Si: silicon with 2 Cu and 1 H added, in charge state −1, structure cc4705
functional: PBEsol
energy relative to the starting structure: 0.17 eV